formula	symmetry	system	functional	remark	result
YSc₂InN₄	P2/m	In_Y⁰, 32-atom cell, from the pure elements	DFT-PBEsol	-	energy of formation 3.97 eV
CdSnS₂	P4/mmm	Ga_Sn, 1 in 8	SevenNet-l3i5 (machine-learned potential)	doubtful: it includes the strain energy of another functional's geometry	substitution energy E_sub 0.09 eV
PtAuPdCu₃	I4/mmm	-	PET-OMat-S (machine-learned potential)	-	volume per atom 14.1 Å³/atom
tetragonal BaO2	I4/mmm	(100) surface, 15.1 Å film	DFT (LDA)	-	electron affinity (EA) 1.76 eV
Li₂Tl	Cmcm	Cd_Tl, 1 in 12	DFT (LDA)	-	near-Fermi-level density of states (DOS, window half-width ≈ 0.4 eV) 0.300 states/eV per atom
BaBi₂O₆	P-31m	(11-20) surface, 8.4 Å film	DFT (r2SCAN)	-	E_surf 0.96 J m-2
Cu3Au-type VPt₃	-	Lu_V, 1 in 8	DFT-PBEsol	-	substitution energy E_sub -2.10 eV
Pd₂ZnIn	P4/mmm	Hg_In, 1 in 8	MACE-MPA-0 (machine-learned potential)	-	substitution energy E_sub 0.58 eV
AgAl₅	P-3m1	Si_Al (site 1 of 3), 1 in 20	DFT-PBEsol	-	near-Fermi-level density of states (DOS, window half-width ≈ 0.4 eV) 0.391 states/eV per atom
YNiAu	P2₁/c	-	DFT-PBEsol	-	near-Fermi-level density of states (DOS, window half-width ≈ 0.4 eV) 0.656 states/eV per atom
HgZn₄S₃Te₂	R3m	(11-20) surface, 8.1 Å film	PBEsol+D3(BJ)	-	E_surf 0.54 J m-2
Ta2MoS5Se	-	neutral Se vacancy in a sheet, 36-atom cell, from the pure elements	rev-vdW-DF2	doubtful: it includes the strain energy of another functional's geometry	energy of formation 2.06 eV